## tetragonal In2GaP2As [I-4m2], -1.5% (001) biaxial strain
DFT-LDA results
calculated lowest direct bandgap: 0.502 eV

## tetragonal B2NP [P-4m2], [001] axis strained uniaxially by +1%
HSE03 results
calculated lowest direct bandgap: 1.193 eV

## tetragonal InGaAl2N4 [P-42m], +2.4% (110) biaxial strain
r2SCAN meta-GGA results
calculated lowest direct bandgap: 1.999 eV

## tetragonal Ga6AlSb7 [I-4m2]
HSE06 hybrid DFT results
calculated lowest direct bandgap: 0.871 eV

## Sc2InAlN4 [C2/m]
DFT (PBEsol) results
calculated lowest direct bandgap: 1.792 eV

## Sn2Si3Ge3 [Pm], +1% uniaxial strain along [001]
r2SCAN meta-GGA results
remark: doubtful: the gap is so narrow that the bands may be crossed or inverted
calculated lowest direct bandgap: 0.124 eV

## Y6C3Se2S [C2/m], +1.5% biaxial strain in the (001) plane, other dimensions held
r2SCAN+D3(BJ)-ATM results
calculated lowest direct bandgap: 0.521 eV

## tetragonal Sr2CaGaN3 [P4/mmm], +5.4% shear, axes [110] and [001]
HSE06 hybrid DFT results
calculated lowest direct bandgap: 0.423 eV
strain energy per atom: 4.974 meV/atom
shear stress σ_s: 1.610 GPa

## Cs2SrPb2Se4 [C2/m], -1.5% biaxial strain in the (001) plane
r2SCAN meta-GGA results
calculated lowest direct bandgap: 1.443 eV

## trigonal CaBi2O6 [P-31m], +1% (0001) biaxial strain
HSE06 hybrid DFT results
calculated lowest direct bandgap: 2.858 eV
strain energy per atom: 2.329 meV/atom
mean biaxial stress (tension positive): 2.525 GPa

## Cd4Zn2Se3STe2 [C2]
HSE06 hybrid DFT results
calculated lowest direct bandgap: 1.383 eV

## 4H-SiC, [11-20] axis strained uniaxially by +0.8%
ωB97X results
calculated lowest direct bandgap: 9.559 eV
observed: unstrained SiC (3C, F-43m): smallest direct gap 6.0 eV (298 K)